{"formula": "rhombohedral NaSc2NbO6", "sg": "R3, #146", "xc": "MACE-MPA-0 (machine-learned potential)", "bulk modulus [GPa]": 115}
{"formula": "monoclinic Mn3Cu5", "sg": "P2/m, #10", "xc": "MACE-MPA-0 (machine-learned potential)", "bulk modulus [GPa]": 117}
{"formula": "tetragonal ordered Ta1.5Nb0.5Mo", "sg": "I4/mmm, #139", "case": "I4/mmm atomic arrangement with 67% mixed pairs", "xc": "PET-OMAD-S (machine-learned potential)", "bulk modulus [GPa]": 194}
{"formula": "tetragonal HfIr5Al4", "sg": "P4/mmm, #123", "xc": "PET-OMat-S (machine-learned potential)", "bulk modulus [GPa]": 224}
{"formula": "tetragonal ordered TiCo2Ga0.5Al0.5", "sg": "I-4m2, #119", "xc": "PET-OMat-S (machine-learned potential)", "bulk modulus [GPa]": 166}
{"formula": "TiNi3Ge2", "sg": "P63/mmc", "xc": "SevenNet-0 (machine-learned potential)", "bulk modulus [GPa]": 163}
{"formula": "orthorhombic Bi2S2Se", "sg": "Pnnm, #58", "xc": "PET-OMAD-S+D3(BJ) (machine-learned potential)", "bulk modulus [GPa]": 34}
{"formula": "Ni3Pd", "sg": "Imm2", "xc": "EAM (force field)", "bulk modulus [GPa]": 145}
{"formula": "cubic NbAu7", "sg": "Fm-3m, #225", "xc": "DFT-PBEsol", "remark": "doubtful: the cells may be in different spin or electronic states, so their differences needn't come from the stated change", "bulk modulus [GPa]": 178}
{"formula": "tetragonal NbAg5Zn4", "sg": "P4/mmm, #123", "xc": "PET-OMat-S (machine-learned potential)", "bulk modulus [GPa]": 96}
{"formula": "tetragonal HfPdHg2", "sg": "P4/mmm, #123", "xc": "PET-OMat-S (machine-learned potential)", "bulk modulus [GPa]": 104}
{"formula": "orthorhombic Ta5Pb", "sg": "Cmmm, #65", "xc": "DFT-PBEsol", "bulk modulus [GPa]": 189}
{"formula": "tetragonal IrCoZn2", "sg": "P4/mmm, #123", "xc": "MACE-MPA-0 (machine-learned potential)", "remark": "doubtful: it relaxed to a cell whose proportions differ from the given one's by over 8%", "bulk modulus [GPa]": 167}
{"formula": "Cd3Hg2ZnSe6", "sg": "P3m1", "case": "on the lattice of Cd3Hg2ZnS6", "xc": "Stillinger-Weber (force field)", "bulk modulus [GPa]": 78}
{"formula": "tetragonal ordered Zn0.5Cd1.5TaPd9", "sg": "I4mm, #107", "xc": "PET-OMAD-S (machine-learned potential)", "bulk modulus [GPa]": 174}
{"formula": "cubic WLi6", "sg": "Fm-3m, #225", "xc": "optB88-vdW", "remark": "doubtful: a missing or small moment may come from starting with too little spin, or none", "bulk modulus [GPa]": 27}
{"formula": "tetragonal AlB4N5", "sg": "I-4, #82", "xc": "DFT-PBEsol", "bulk modulus [GPa]": 333}
{"formula": "orthorhombic Pd2Pt2Cu", "sg": "Cmcm, #63", "xc": "DFT-PBEsol", "bulk modulus [GPa]": 231}
{"formula": "GaGeP", "sg": "P3m1", "xc": "PET-OMat-S (machine-learned potential)", "bulk modulus [GPa]": 67}
{"formula": "trigonal Ti2C", "sg": "P-3m1, #164", "xc": "DFT-PBEsol", "bulk modulus [GPa]": 141}
{"formula": "cubic Na9NTe3", "sg": "Pm-3m, #221", "xc": "DFT-PBEsol", "bulk modulus [GPa]": 25}
{"formula": "PtAu3Pd3Al", "sg": "C2/c", "xc": "DFT-PBEsol", "bulk modulus [GPa]": 197}
{"formula": "monoclinic Ag2CaCl4", "sg": "C2/m, #12", "xc": "DFT-r2SCAN", "bulk modulus [GPa]": 25}
{"formula": "Cs2AgGeBr5Cl", "sg": "I4mm", "xc": "DFT-PBEsol", "bulk modulus [GPa]": 31}
{"formula": "tetragonal Hf4Ru5Li", "sg": "P4/mmm, #123", "xc": "MACE-MPA-0 (machine-learned potential)", "bulk modulus [GPa]": 159}
{"formula": "Cs2Ge2Se5", "sg": "P21/c", "xc": "MACE-MPA-0 (machine-learned potential)", "bulk modulus [GPa]": 9}
{"formula": "trigonal Hf6PbAs2", "sg": "P3, #143", "xc": "MACE-MPA-0 (machine-learned potential)", "bulk modulus [GPa]": 137}
{"formula": "La2PbZrO6", "sg": "R3", "xc": "SevenNet-0 (machine-learned potential)", "bulk modulus [GPa]": 90}
{"formula": "orthorhombic BaCu2GeS4", "sg": "I222, #23", "xc": "DFT-r2SCAN", "bulk modulus [GPa]": 37}
{"formula": "MnAu2Ag6", "sg": "P-1", "xc": "DFT-PBEsol", "bulk modulus [GPa]": 129}
{"formula": "tetragonal MgPd2Ag", "sg": "P4/mmm, #123", "xc": "MACE-MPA-0 (machine-learned potential)", "bulk modulus [GPa]": 108}
{"formula": "trigonal As2Se3", "sg": "P-3m1, #164", "xc": "MACE-MPA-0+D3(BJ) (machine-learned potential)", "bulk modulus [GPa]": 50, "expt.": "As2Se3 (amorphous): bulk modulus = 14.37 GPa (298 K, adiabatic)"}